First-principles data

AlFeO3 (Pna2_1), at 600 K / r²SCAN+U / lattice thermal conductivity (a): 4.2 W/(m K) / lattice thermal conductivity (b): 3.5 W/(m K) / lattice thermal conductivity (c): 3.5 W/(m K)
ordered Sr0.2Ca0.8Te (I4/mmm), at 600 K / r²SCAN+rVV10 / lattice thermal conductivity: 3.7 W/(m K) / isotopically pure lattice thermal conductivity: 3.7 W/(m K) / lattice thermal conductivity in 100 nm grains: 2.4 W/(m K) / lattice thermal diffusivity: 3.0 mm²/s / isochoric heat capacity: 1.24 MJ/(m³ K) / heat capacity weighted anharmonic linewidth percent of frequency: 3.8
BiClO3Se (Pnma), at 300 K / DFT (r2SCAN) / lattice thermal conductivity (a): 1.0 W/(m K) / lattice thermal conductivity (b): 1.3 W/(m K) / lattice thermal conductivity (c): 0.74 W/(m K)
Ca2N3Nb (Cmc2_1), at 600 K / DFT (r2SCAN) / lattice thermal conductivity (a): 6.2 W/(m K) / lattice thermal conductivity (b): 7.2 W/(m K) / lattice thermal conductivity (c): 10 W/(m K)
AmAsO4 (I41/a), at 300 K / DFT (r2SCAN) / lattice thermal conductivity (a): 7.4 W/(m K) / lattice thermal conductivity (b): 7.4 W/(m K) / lattice thermal conductivity (c): 6.0 W/(m K)
GaMoO4 (I4_1md), at 300 K / r²SCAN+U / lattice thermal conductivity: 12 W/(m K) / isotopically pure lattice thermal conductivity: 12 W/(m K) / lattice thermal conductivity in 100 nm grains: 7.6 W/(m K) / lattice thermal diffusivity: 4.2 mm²/s / isochoric heat capacity: 2.87 MJ/(m³ K) / heat capacity weighted anharmonic linewidth percent of frequency: 1.7
Ba3SbBO3 (P63/mmc), at 600 K / r²SCAN+rVV10 / lattice thermal conductivity (a): 1.1 W/(m K) / lattice thermal conductivity (b): 1.1 W/(m K) / lattice thermal conductivity (c): 0.96 W/(m K)
Ni2S5Sr2Zr (C2/m), at 300 K / DFT (r2SCAN) / lattice thermal conductivity (a): 1.6 W/(m K) / lattice thermal conductivity (b): 2.7 W/(m K) / lattice thermal conductivity (c): 1.3 W/(m K)
CrTiWO6 (P42nm), at 600 K / r²SCAN+U / lattice thermal conductivity: 4.5 W/(m K) / isotopically pure lattice thermal conductivity: 4.5 W/(m K) / lattice thermal conductivity in 100 nm grains: 3.5 W/(m K) / lattice thermal diffusivity: 1.3 mm²/s / isochoric heat capacity: 3.58 MJ/(m³ K) / heat capacity weighted anharmonic linewidth percent of frequency: 5.2
Sr4MgFe2O6S2 (P-4m2), at 600 K / DFT (r2SCAN) / lattice thermal conductivity (a): 3.0 W/(m K) / lattice thermal conductivity (b): 3.0 W/(m K) / lattice thermal conductivity (c): 1.3 W/(m K)
ordered AuSe0.5S0.5 (Cm), at 300 K / r²SCAN+rVV10 / lattice thermal conductivity (a): 2.5 W/(m K) / lattice thermal conductivity (b): 18 W/(m K) / lattice thermal conductivity (c): 7.8 W/(m K)
BaMgO2 (Cmcm), at 300 K / DFT (r2SCAN) / lattice thermal conductivity (a): 8.2 W/(m K) / lattice thermal conductivity (b): 5.1 W/(m K) / lattice thermal conductivity (c): 7.0 W/(m K)
BaGeTeO6 (P-31c), at 600 K / DFT (r2SCAN) / lattice thermal conductivity (a): 4.9 W/(m K) / lattice thermal conductivity (b): 4.9 W/(m K) / lattice thermal conductivity (c): 2.3 W/(m K)
InN4PZn2 (Pmn2_1), at 300 K / DFT (r2SCAN) / lattice thermal conductivity (a): 31 W/(m K) / lattice thermal conductivity (b): 24 W/(m K) / lattice thermal conductivity (c): 31 W/(m K)
Ag2O5Te (Cc), at 300 K / DFT (r2SCAN) / lattice thermal conductivity (a): 1.6 W/(m K) / lattice thermal conductivity (b): 1.2 W/(m K) / lattice thermal conductivity (c): 1.6 W/(m K)
RbHoSe2 (R-3m), at 600 K / r²SCAN+rVV10 / lattice thermal conductivity: 1.6 W/(m K) / isotopically pure lattice thermal conductivity: 1.6 W/(m K) / lattice thermal conductivity in 100 nm grains: 1.4 W/(m K) / lattice thermal diffusivity: 1.2 mm²/s / isochoric heat capacity: 1.39 MJ/(m³ K) / heat capacity weighted anharmonic linewidth percent of frequency: 2.8